DFT results

full-Heusler MnCo2Al, substitutional antimony impurity at the manganese site, 1/8 substitution by BEEF-vdW → substitution energy 0.92 eV
Si5CGe4 (Cm), (010) surface, 7.5 Å film by DFT-LDA → workfunction 4.64 eV
aluminum sulfide (Al2S3) (C2/m, No. 12), (100)-oriented surface, 7.4 Å thick layer by DFT-LDA → surface energy γ 0.39 J/m²
CsH4AlO2F4 (C2/c), neutral H vacancy (site 2 of 2), 24-atom cell, from the pure elements by HSE → energy of formation 3.55 eV
Zr4HfTaMo2C8 (C2/m) by SevenNet-0 (machine-learned potential) → atomic volume 12.1 Å³ per atom
CaInGe (P63/mmc), Ta substituting for Ca (next to 6 Ge), 6.25% Ta by HSE → average DOS within approximately ±0.4 eV of the Fermi level 0.249 states/eV per atom
FePt12In3 (P4/mmm), neutral Pt vacancy (site 1 of 5), 32-atom cell, from the pure elements by GGA-PBEsol → energy of formation 1.82 eV
LaZnAsN(11-20) slab (P6_3mc, No. 186), 6.0 Å thick layer by r²SCAN → workfunction 4.14 eV
intermetallic In5Sn2 (C2/m, No. 12), neutral missing indium atom (site 1 of 3), 28 atoms per supercell by GGA-PBEsol → average DOS within approximately ±0.4 eV of the Fermi level 0.468 states/eV per atom
zirconium aluminum phosphide (Zr6Al2P) (P-62m, No. 189), (10-10)-oriented surface, 6.5 Å thick layer by DFT-LDA (remark: doubtful: it includes the strain energy of another functional's geometry) → surface energy γ 2.03 J/m²
CoCuSn2 (P-6m2), (11-20) surface, 10.0 Å film by r²SCAN → average DOS within approximately ±0.2 eV of the Fermi level 0.525 states/eV per atom, electron spin polarization in an energy window around EF -20.66 %, highest spin magnetic moment among all atomic sites 1.815 Bohr magnetons
scandium manganese aluminum silicide (Sc3MnAl3Si2) (P31m, No. 157), neutral silicon on the aluminum site, 27 atoms per supercell by HSE (remark: not the ground state) → average DOS within approximately ±0.4 eV of the Fermi level 0.374 states/eV per atom, electron spin polarization in an energy window around EF -11.76 %, net magnetic moment of the simulation cell (spin only) 7.619 Bohr magnetons, highest spin magnetic moment among all atomic sites 3.421 Bohr magnetons
Ba2Ag3ZnAl4 (P-4m2), neutral Al vacancy (site 1 of 3), 30-atom cell, from the pure elements by r²SCAN → energy of formation 0.89 eV
antifluorite Mg2Ge (Fm-3m), Zr substituting for Mg, 1 in 16 by TASK (remark: doubtful: the moment doesn't fit the electron count, so bands are partly filled on this k-mesh) → net magnetic moment of the simulation cell (spin only) 1.778 Bohr magnetons, highest spin magnetic moment among all atomic sites 0.704 Bohr magnetons
NaO2Cl (C2/c) by GGA-PBEsol → atomic volume 15.0 Å³ per atom
AuCoS2 (R-3m), (11-20) surface, 10.0 Å film by r²SCAN → IP 5.76 eV
Co2NiAl3 (P4/mmm), (110) surface, 8.0 Å film by GGA-PBEsol → surface energy γ 2.17 J/m²
B2 RuAl (Pm-3m), Re substituting for Ru, 1 in 16 by rVV10 (remark: doubtful: it includes the strain energy of another functional's geometry) → substitution energy 1.24 eV
intermetallic NbMo2Pt (P4_2/mmc, No. 131), neutral molybdenum on the platinum site, vs. pure elements, 32 atoms/cell by HSE (remark: doubtful: it includes the strain energy of another functional's geometry) → energy of formation 0.69 eV
Cr8Co (I4/mmm) by r²SCAN → atomic volume 11.4 Å³ per atom
WMoRh2Co4 (Amm2), Re substituting for Mo, 1 in 4 by optPBE-vdW → average DOS within approximately ±0.4 eV of the Fermi level 0.863 states/eV per atom, electron spin polarization in an energy window around EF -2.00 %, net magnetic moment of the simulation cell (spin only) 6.325 Bohr magnetons, highest spin magnetic moment among all atomic sites 0.526 Bohr magnetons
lithium thallium titanium chloride (LiTl2TiCl6) (R-3, No. 148), (10-10)-oriented surface, 6.0 Å thick layer by r2SCAN+rVV10 → highest spin magnetic moment among all atomic sites 0.866 Bohr magnetons
AcOBr(100) slab (P4/nmm, No. 129), 10.7 Å thick layer by HSE → calculated bandgap 4.75 eV
vanadium iron aluminum silicide (VFe4AlSi2) (R-3m, No. 166), substitutional tantalum impurity at the vanadium site, 1/4 substitution by HSE → calculated width of the largest electronic gap close to EF 1.437 eV, calculated gap between the highest occupied and lowest unoccupied levels 1.437 eV